crystal	space group	system	theory	remark	result
Pca2_1 Hf₀.₅Zr₀.₅O₂ (111) slab in vacuum (5 cation layers)	-	polar axis c, Hf and Zr in alternate planes, with 1 × (O replaced by N on the positive face and O replaced by F on the negative face) per 45 Å² cell	r2SCAN+rVV10	not checked against measurements	change from the bulk in the spacing between cation layers 1 and 2 (counted from the polarization's positive face) -1.0 %; change from the bulk in the spacing between cation layers 2 and 3 (counted from the polarization's positive face) 0.1 %; change from the bulk in the spacing between cation layers 3 and 4 (counted from the polarization's positive face) 0.2 %; change from the bulk in the spacing between cation layers 4 and 5 (counted from the polarization's positive face) -0.4 %
O vacancy capturing one H in amorphous In-Ga-O (In:Ga = 1:1)	-	charge 0, with H bonded to In at 1.85 Å, In at 1.94 Å, and 2.70 Å from the nearest O	DFT (r2SCAN)	a learned potential made the glass	Bader charge of H -0.43 e
gaseous RuClBr3	-	name: tribromochlororuthenium	B2GP-PLYP-D3(BJ)//ωB97X-D3(BJ)	-	electronic energy of the triplet relative to the singlet 0.37 eV; electronic energy of the quintet relative to the singlet 0.37 eV
amorphous InZnO_x with In/Zn = 1/1 (atomic ratio)	-	-	DFT (r2SCAN)	a learned potential made the glass	electronic dielectric constant 4.53; density 6.32 g/cm³
AlEt3 adsorbed on amorphous Al2O3 with 7.2 F per nm²	-	coverage 0.90 per nm², intact	r2SCAN+rVV10	partly dissociated, with a bond stretched by over 18%; one small patch, and a learned potential made the glass; the surface is metastable, as it has a lower form; a bond of the surface opens	deformation energy of the surface 1.90 eV; deformation energy of the adsorbate 3.27 eV; interaction energy of the deformed adsorbate and surface -6.84 eV; nonlocal dispersion term of the adsorption energy -0.38 eV
Nb-doped InGaZnO₄ (R3m, 11.1% of Zn sites substituted, 1.4×10²¹ cm⁻³)	-	crystal with Ga and Zn in separate layers, periodic array of neutral dopants, at the undoped r2SCAN lattice, no spin-orbit coupling	LAK on r2SCAN geometries	not checked against measurements	spectral weight kept by the unfolded band (at the Fermi surface) 82 %; share of the band on Nb (at the Fermi surface) 10 %; share of the band on the replaced atom before doping (at the Fermi surface) 0.9 %
monoclinic HfO₂	P2₁/c, monoclinic	Hf self-interstitial (Hfᵢ), charge +3, spin 1/2, about C1 symmetry, nucleus: O with 4 Hf at 2.04 to 2.22 Å, 2.04 Å from the atom with the most spin	hybrid DFT (HSE06)	-	principal ¹⁷O hyperfine value (smallest in size) 2.77 MHz; principal ¹⁷O hyperfine value (middle in size) 4.35 MHz; principal ¹⁷O hyperfine value (largest in size) -8.29 MHz; core-polarization part of the isotropic ¹⁷O hyperfine coupling 1.89 MHz
Si(100) 2×1 with both atoms of every dimer bearing one H	-	etch step (*Si)Si(OH)3 + HF(g) → *SiH + SiF(OH)3(g) (HF breaking the last Si-Si back bond; once the site has reacted with 2 H2O), 1.18 nm² cell	transition-state theory on r2SCAN+rVV10	this method missed its lab check on barriers	log10 of the rate of crossing the barrier in s⁻¹ (from the gas at 1 Torr, per free site, 25 °C) -12.3; log10 of the rate of crossing the barrier in s⁻¹ (from the gas at 1 Torr, per free site, 250 °C) -5.9; log10 of the rate of crossing the barrier in s⁻¹ (from the gas at 1 Torr, per free site, 600 °C) -2.3; log10 of the rate constant of crossing the barrier in s⁻¹ (from the adsorbed state, 25 °C) -9.8; log10 of the rate constant of crossing the barrier in s⁻¹ (from the adsorbed state, 250 °C) -0.2; log10 of the rate constant of crossing the barrier in s⁻¹ (from the adsorbed state, 600 °C) 5.0
free-standing (110) film of 3 cation layers cut from zinc blende (F-43m) GaN	-	indexed on a 4.5 × 4.5 × 4.5 Å cell, bare	one-shot HSE06 on r2SCAN+rVV10 orbitals and geometries	not checked against measurements; the k-mesh can miss a band edge	electron affinity (from the bulk band edge, mean of both faces) 3.58 eV
gas-phase dissociative electron attachment e⁻ + AlH(nBu) → AlH⁻ + nBu	-	-	B2GP-PLYP-D3(BJ)//ωB97X-D3(BJ)	not checked against measurements	thermochemical threshold energy at 0 K 1.65 eV
α-cristobalite SiO₂(101) with a surface F concentration of 4.9 × 10¹⁴ atoms/cm²	-	etch step (*O)3SiF + CF2(g) → (*O)2SiF-CF2-*O (CF2 inserting into the Si-O back bond), 1.63 nm² cell	r2SCAN+rVV10	-	length of the new Si-C bond in the product 1.90 Å; length of the new O-C bond in the product 1.37 Å
baddeleyite (ZrO₂)	-	Li on the Zr site (Li_Zr)	r2SCAN with HSE06 band edges	a charge may not be stable; such peaks were too low in GaN	emission peak if radiative (electron capture at charge 0) 2.45 eV
hexagonal La₂O₃	-	Al on the La site (Al_La), charge +1, spin 1/2, about Cs symmetry, nucleus: O with 5 La at 2.67 to 2.80 Å and 4 O at 2.96 to 3.01 Å, with the most spin	hybrid DFT (HSE06)	-	isotropic ¹⁷O hyperfine coupling a -41.5 MHz; axial ¹⁷O hyperfine coupling b (A∥ = a + 2b) -126 MHz; quadrupole coupling eQVzz/h of ¹⁷O -15.7 MHz; field-gradient asymmetry η 0.00; net spin on the atom (in its Voronoi cell) 0.882 electrons; net s spin on the atom (in its PAW sphere) 0.012 electrons
amorphous 4:2:3 indium-gallium-zinc oxide	-	Zn atom (bonded to 4 O; 2.32 Å from the defect) at interstitial H (charge -1; as a hydroxyl; nearest metals Zn at 2.3 Å, Ga at 2.5 Å, Zn at 2.6 Å, In at 2.8 Å and Zn at 2.9 Å)	DFT (r2SCAN)	such values missed their lab check; a learned potential made the glass; it may ionize in a larger cell; metals trap two of the electrons, and in HSE06 such forms are almost never as stable as charge +1; includes a lasting rearrangement of the glass; the sign means little, as η is near 1	quadrupole coupling C_Q of ⁶⁷Zn 22.1 MHz; field-gradient asymmetry η 0.91
Ti₅Si₃	P6₃/mcm, hexagonal	antisite Ti on the Si sublattice (Ti_Si)	DFT (r2SCAN)	-	relaxation volume (144-site supercell) 5.8 Å³
clean Ru(0001)	-	reaction TiCl4 → TiCl3* + Cl* at a full inhibitor layer of (dimethylamino)trimethylsilane (bound by SiMe3(NMe2) → SiC5H14N* + ½ H2; 1.9 per nm²), less one molecule per cell,, 1.57 nm² cell	r2SCAN+rVV10	an unconfirmed saddle	Bader charge of the reacting Ti atom at the transition state 1.69 e; Bader charge of the reacting Cl atom at the transition state -0.59 e
β-Si₃N₄	P6₃/m, hexagonal	Mg–vacancy complex (Mg_Si–v_N), charge -2, spin 1/2, on the N site with 3 Si at a mean 1.73 Å, about Cs symmetry, nucleus: N with 2 Si at 1.66 Å and 1 Mg at 2.00 Å, 3.05 Å from the atom with the most spin	PBEsol on HSE06 geometries	-	isotropic ¹⁴N hyperfine coupling a 5.96 MHz; axial ¹⁴N hyperfine coupling b (A∥ = a + 2b) 0.67 MHz; net spin on the atom (in its Voronoi cell) 0.018 electrons
one Hf atom on free-standing pristine monolayer 1H-MoTe2	-	where it lands, in a periodic sheet of 63 atoms	HSE06+rVV10 on r2SCAN+rVV10 geometries	-	highest filled level relative to the vacuum (on the atom's side) -4.37 eV; lowest empty level relative to the vacuum (on the atom's side) -3.59 eV
rutile (TiO₂)	-	vacancy–vacancy complex (v_O–v_Ti), charge -1, spin 1/2, about C1 symmetry, nucleus: O with 2 Ti at 1.98 to 2.01 Å, with the most spin	DD-PBE0 on HSE06 geometries	this charge is never the stable one	isotropic ¹⁷O hyperfine coupling a -35.1 MHz; axial ¹⁷O hyperfine coupling b (A∥ = a + 2b) -120 MHz; quadrupole coupling eQVzz/h of ¹⁷O -13.4 MHz; net spin on the atom (in its Voronoi cell) 0.819 electrons
reaction CHCHCHCHCHO* + O* → CHCHCCHCHO* + OH* on the Cu(111) surface	-	-	harmonic transition-state theory on optB88-vdW//rev-vdW-DF2	the same calculation in rev-vdW-DF2 missed its lab check on barriers	log10 of the forward rate constant in s⁻¹ (200 °C, per site at unit coverages) 5.5; log10 of the forward rate constant in s⁻¹ (300 °C, per site at unit coverages) 6.9; log10 of the forward rate constant in s⁻¹ (400 °C, per site at unit coverages) 7.8; log10 of the backward rate constant in s⁻¹ (300 °C, per site at unit coverages) 5.6
Pd₂Al₃	P3̄m1, trigonal	0.2 at.% excess Al	RPBE + transition-state theory with r2SCAN vibrations	the same calculation in r2SCAN missed its lab check on diffusion in compounds; a lower path may exist	Arrhenius activation energy at 300 °C of the net-transport (not tracer) diffusivity of Pd (in the basal plane) 2.64 eV; log10 of the net-transport (not tracer) diffusivity of Pd in cm²/s at 100 °C (in the basal plane) -32.7; log10 of the net-transport (not tracer) diffusivity of Pd in cm²/s at 300 °C (in the basal plane) -21.5; log10 of the net-transport (not tracer) diffusivity of Pd in cm²/s at 400 °C (in the basal plane) -18.0
zinc atom replacing tin in a free-standing SnO monolayer	-	-	r2SCAN+rVV10	a lower bound, as the guest's own compounds aren't counted; not checked against measurements	formation energy when neutral (Sn-rich, with Zn from hcp Zn) 0.33 eV; formation energy when neutral (O-rich, with Zn from hcp Zn) -2.30 eV
ZrAl	Cmcm	interstitial Zr	r2SCAN + transition-state theory with r2SCAN vibrations	this method missed its lab check on diffusion in compounds; its lowest form is Zr on Al's site plus Al interstitial	log10 of the defect's own diffusion coefficient in cm²/s at 300 °C (along b) -13.3
CaIrSi3	I4mm	r2SCAN structure	PBEsol + Boltzmann transport with a constant mean free path	not checked against measurements	transverse orbital magnetoresistance Δρ/ρ (averaged over three axes, with field times mean free path at 100 T nm) 1.4 %; transverse orbital magnetoresistance Δρ/ρ (averaged over three axes, with field times mean free path at 1000 T nm) 36 %; longitudinal orbital magnetoresistance Δρ/ρ (averaged over three axes, with field times mean free path at 100 T nm) 0.48 %; longitudinal orbital magnetoresistance Δρ/ρ (averaged over three axes, with field times mean free path at 1000 T nm) 14 %